Simulation summary

formula	case	functional	remark	threshold defect concentration (lowering the lattice thermal conductivity at 300 K by 10%) [cm⁻³]	threshold defect concentration (lowering the lattice thermal conductivity at 300 K by 50%) [cm⁻³]
4H-SiC	Hᵢ, 4H structure, charge state -1, orientationally averaged, electron-phonon scattering not included	r2SCAN + T-matrix and Boltzmann transport	this method missed its lab check on dopants that give free carriers; the defect's scattering is probably a little low	1.1e+19	2.5e+20